First-principles data

Within MACE-MPA-0 (machine-learned potential), the Br_S defect (site 2 of 2) in Cd3SSeTe (P3m1) (1 in 6) is found to have a ΔE_sub of 0.0 eV. Within PBEsol, the N_i^{×} defect in Cu2Li3O4 (C2/m) (27-atom cell, from the pure elements) is found to have a formation energy of 2.5 eV. Within PBE, SnTiPb2O6 (Amm2) is found to have a CBM effective mass of 0.44 m0. The (001) surface of rock-salt MgSe (Fm-3m) (8.2 Å film) was studied in PBE, where its ionization energy equals 5.4 eV. Within HSE06@PBE, vacancy-ordered double perovskite SnCs2I6 is found to have a calculated lowest direct band-gap energy E_dir of 0.962 eV. Within LDA, a 2D sheet of SnPbO2 (P4/nmm) (2 layers) is found to have a cleavage energy E_cl of 0.3 J/m^2. GdKOSe (R3m) was studied in PBE, where its calculated band gap equals 1.2 eV. ordered Mg0.4Cd0.2Hg0.4S(100) surface (I-4m2) (4.1 Å film) was studied in LDA (remark: doubtful: the cells may differ in a second way, such as a distortion that only some of them made, so their differences needn't come from the stated change), where its slab thickness d between the centres of the outermost atoms equals 6.646 Å. ordered Cd0.5Hg0.5Se0.5Te0.5(11-20) surface (P3m1) (6.6 Å film) was studied in PBEsol (remark: doubtful: it includes the strain energy of another functional's geometry), where its surface energy γ equals 0.3 J/m^2. Al2AsN(010) surface (Cm) (3.6 Å film) was studied in LDA, where its ionization energy equals 5.6 eV. ordered GaP0.4As0.6(11-20) surface (R3m) (7.9 Å film) was studied in PBE (remark: doubtful: it includes the strain energy of another functional's geometry), where its surface energy γ equals 0.6 J/m^2. Within PBE, orthorhombic perovskite ZrCaO3(100) surface (8.7 Å film) is found to have an average nearest-neighbor distance ⟨d_NN⟩ of 2.091 Å, a slab thickness d between the centres of the outermost atoms of 7.558 Å and a minimum distance between any two atoms of 1.938 Å. Within PBE, ordered GaP0.5Sb0.5(11-20) surface (P3m1) (6.2 Å film) is found to have an average nearest-neighbor distance ⟨d_NN⟩ of 2.440 Å, a slab thickness d between the centres of the outermost atoms of 4.916 Å and a minimum distance between any two atoms of 2.335 Å. The (100) surface of GaAlN2 (Pmn21) (7.9 Å film) was studied in PBE, where its ionization energy equals 5.7 eV. Within r2SCAN+rVV10, the C_P defect (site 1 of 3) in ordered AlP0.5As0.5 (P3m1) (1 in 12) is found to have a calculated width of the largest electronic gap close to E_F of 1.434 eV and a calculated HOMO-LUMO energy gap ΔE_HL of 0.000 eV. InGa2AlO6 (Cm) was studied in PW91, where its calculated width of the largest electronic gap close to E_F equals 2.001 eV and its calculated HOMO-LUMO energy gap ΔE_HL equals 2.001 eV. The Bi_Ti defect in TiGeO4 (Pnc2) (1 in 4) was studied in RPBE (remark: doubtful), where its total magnetic moment per cell equals 0.174 Bohr magnetons and its maximum site-projected spin moment equals 0.032 Bohr magnetons. Within HSE06@PBE, the (010) surface of GaAlS3 (C2/m) (7.2 Å film) is found to have a calculated lowest direct band-gap energy E_dir of 2.110 eV. ordered Zr0.5Ti0.5Si(010) surface (Pmc2_1) (5.2 Å film) was studied in PBEsol, where its electronic density of states near the Fermi level (within about 0.2 eV) equals 1.198 states/eV per atom. The H_i^{×} defect in alpha-SnO (under -0.75% of biaxial strain in the (001) plane, 32-atom cell) was studied in PBE+D3(BJ), where its displacement d_max of the most displaced host atom equals 0.481 Å. BaFeO3 (Pm-3m) was studied in r2SCAN, where its electronic density of states near the Fermi level (within about 0.4 eV) equals 0.161 states/eV per atom, its electron spin polarization in an energy window around E_F equals 36.22 %, its shear modulus (VRH average) equals 98.69 GPa, its Young's modulus E in the Hill approximation equals 245.7 GPa, its second-order elastic constant C11 equals 254.2 GPa and its second-order elastic constant C12 equals 113.6 GPa. Within r2SCAN, In3AlSc2N6 (Cm) is found to have a K_0 of 152 GPa. ordered Hf0.5Zr0.5Si0.5Ge0.5O4 (I-4) was studied in revPBE (remark: doubtful: it includes the strain energy of another functional's geometry), where its ΔH_f equals -2.6 eV per atom. The C_i^{×} defect in W2Zr2C3 (R3m) (28-atom cell, from the pure elements) was studied in PBEsol, where its formation energy equals 0.2 eV. Within LDA, Ga5AlSbAs5 (P2) (remark: doubtful: it includes the strain energy of another functional's geometry) is found to have an energy relative to the composition-weighted average of Ga5AlSb6 and Ga5AlAs6 in their C222 forms of 10.61 meV/atom. ScAl2P3 (P-6m2) was studied in PBEsol (remark: doubtful: the average over energy may be far from the value at the Fermi level itself, and can even change the other way), where its electronic density of states near the Fermi level (within about 0.4 eV) equals 0.246 states/eV per atom. Within SevenNet-0 (machine-learned potential), InSb(100) surface (Imm2) (11.2 Å film) is found to have a surface energy γ of 0.2 J/m^2. Within revTPSS, the B_C defect in 2H-SiC (under +1.5% of biaxial strain in the (0001) plane, 1 in 18) (remark: doubtful: it includes the strain energy of another functional's geometry) is found to have a ΔE_sub of 2.3 eV. Within PBE, Si9C8As (Cm) (middle pair) (remark: doubtful) is found to have an E(pair) − E(isolated defects) of -1.038 eV. Within PBEsol, Al2Li3(10-11) surface (R-3m) (11.1 Å film) is found to have an electronic density of states near the Fermi level (within about 0.2 eV) of 0.303 states/eV per atom. SnPdAuAg(100) surface (Pmn2_1) (9.4 Å film) was studied in PBEsol, where its work function equals 4.7 eV. Nb2Ti2C3N (I4/mmm) was studied in PBE, where its electronic density of states near the Fermi level (within about 0.4 eV) equals 0.329 states/eV per atom.